First-principles data

compound; space group; case; theory; remark; result; observed
CrNi; Pm-3m; -; DFT (r2SCAN); -; maximum spin magnetic moment on a single atom 3.266 μB; -
CoAl2TeO8; Cmmm; -; MS1; -; maximum spin magnetic moment on a single atom 0.609 μB; -
LiAg2NiO3; P1; -; DFT (r2SCAN); -; maximum spin magnetic moment on a single atom 0.740 μB; -
alpha-TeVO4; P21/c; -; DFT (r2SCAN); -; maximum spin magnetic moment on a single atom 1.035 μB; -
CsOsBr6; R-3m; at 4 GPa; hybrid DFT (HSE06); -; maximum spin magnetic moment on a single atom 2.131 μB; -
MgV2S4; Fd-3m; spins parallel; DFT (LDA); -; maximum spin magnetic moment on a single atom 1.643 μB; -
nickel monoxide; R-3m; +1.5% uniaxial strain along [1-100]; PBEsol+SOC; -; "maximum spin magnetic moment on a single atom 1.263 μB; maximum absolute local orbital moment 0.123 μB"; unstrained NiO (rhombohedral, R-3m): ordered moment 2 μB (for Ni, neutron diffraction)
Hf6MnAsP; P-6; spins ferromagnetic; DFT (LDA); doubtful; maximum spin magnetic moment on a single atom 0.421 μB; -
Ag2MnSnS4; I-4; -; DFT (LDA); -; maximum spin magnetic moment on a single atom 3.928 μB; -
silver iron disulfide; I-4; -; DFT (r2SCAN); -; maximum spin magnetic moment on a single atom 3.464 μB; -
Ag2FeCuP2O8; P-4; +3% uniaxial strain along [001]; revPBE0; doubtful: it relaxed to a cell whose proportions differ from the given one's by over 8%; "maximum spin magnetic moment on a single atom 3.552 μB; total energy per atom referenced to zero strain 0.787 meV per atom; uniaxial stress σ (positive in tension) 0.587 GPa"; -
Mn2Ag2AsS6; C2/m; C2/m order with 56% unlike pairs; hybrid DFT (HSE06); doubtful: the cells may differ in a second way, such as a distortion that only some of them made, so their differences needn't come from the stated change; maximum spin magnetic moment on a single atom 3.787 μB; -
KCdCrBr6; P312; -1% biaxial strain in the (0001) plane; DFT-PBEsol; -; "maximum spin magnetic moment on a single atom 2.876 μB; total energy per atom referenced to zero strain 0.750 meV per atom; mean biaxial stress (tension positive) -0.361 GPa"; -
KNi2IO6; R3; -; vdW-DF2; not the ground state; maximum spin magnetic moment on a single atom 1.540 μB; -
MnIr3Al2; P-3m1; spins up-up-down-down; DFT-PBEsol; -; "maximum spin magnetic moment on a single atom 3.458 μB; mean density of states in a window of roughly ±0.4 eV centred on E_F 0.401 states/eV per atom"; -
RbZnCrF6; P312; -; SCAN0; -; maximum spin magnetic moment on a single atom 2.871 μB; -
CsCrTe2; R3m; -; MN15; -; maximum spin magnetic moment on a single atom 3.719 μB; -
Cu2InMnSe4; I-42m; -; hybrid DFT (HSE06); -; maximum spin magnetic moment on a single atom 4.277 μB; -
Ti3CoS6; R3; R3 order with 55% unlike pairs; DFT-PBEsol; -; "maximum spin magnetic moment on a single atom 1.350 μB; E − E(R-3 ordering) 120.7 meV per atom"; -
W2MoNi; Fm-3m; on the lattice of Ti2MoNi; DFT-PBEsol; -; maximum spin magnetic moment on a single atom 0.000 μB; -
ScCr2AlO6; R3; +0.8% uniaxial strain along [0001]; DFT (r2SCAN); -; "maximum spin magnetic moment on a single atom 2.594 μB; element-resolved orbital moment for the most magnetic element -0.022 μB; total energy per atom referenced to zero strain 0.523 meV per atom; uniaxial stress σ (positive in tension) 2.129 GPa"; -
ordered FeIn0.5Ga1.5Se4; C2; spins ferromagnetic; HSEsol; -; maximum spin magnetic moment on a single atom 3.480 μB; -
Mn2CrGeS6; R3; -; HISS; -; maximum spin magnetic moment on a single atom 3.943 μB; -
α-oxygen; -; at 4.5 GPa; PBEsol+SOC; -; "maximum spin magnetic moment on a single atom 0.807 μB; maximum absolute local orbital moment 0.001 μB"; -
KTiSe2; C2/c; -; LAK; -; maximum spin magnetic moment on a single atom 0.886 μB; -
ferrous titanate; Pnma; on the lattice of CdTiO3; DFT (r2SCAN); -; maximum spin magnetic moment on a single atom 3.679 μB; unstrained FeTiO3 (R-3): ordered moment 4 μB (for Fe, approximate, neutron diffraction)
half-Heusler ErNiBi; F-43m; -; HSEsol; -; maximum spin magnetic moment on a single atom 3.016 μB; -
holmium polonide; I4/mmm; +3% biaxial strain in the (001) plane, other dimensions held; HSE03; doubtful: the cells may be in different spin or electronic states, so their differences needn't come from the stated change; maximum spin magnetic moment on a single atom 3.043 μB; -
manganese trifluoride; C2/c; spins up-down-up-down; vdW-DF-cx+U; doubtful: it relaxed to a cell whose proportions differ from the given one's by over 8%; "maximum spin magnetic moment on a single atom 3.828 μB; energy relative to the ferromagnetically initialized state 48.84 meV per Mn atom"; MnF3 (monoclinic, C2/c): ordered moment 4 μB (for Mn, 4.2 K)
MnIrO4; P2/m; -2% biaxial strain in the (100) plane; hybrid DFT (HSE06); doubtful; maximum spin magnetic moment on a single atom 3.095 μB; -
Co2NiSiO4; Fmm2; -; OFR2; -; maximum spin magnetic moment on a single atom 2.340 μB; -
VZrPt2S8; P3m1; at 1 GPa; HSE06+D3(BJ); -; maximum spin magnetic moment on a single atom 1.263 μB; -